Na5NdW4O16 (I41/a): calculated and measured properties

Density. Calculations give 5.45 g/cm³ with r2SCAN. Experiment gives 5.43 g/cm³ (tetragonal, from lattice constants).